DFT results

Within HSE06 ΔSCF on r²SCAN+rVV10 geometries, a surface Al atom (bonded to 3 O, and to O of the adsorbate; 0.3 Å above the adsorbate-free surface's top heavy atom) beside intact adsorbed Si(OEt)4 on bare alpha-Al₂O₃ (0001) (surface concentration Γ = 0.73 nm⁻²) (remark: its lab check passed, but had no case like this; its calibration, in a metal, may not carry over) is found to have an Al 2p3/2 BE (vs. E_vac of the adsorbate-free surface, one-point calibration to experiment) of 78.51 eV.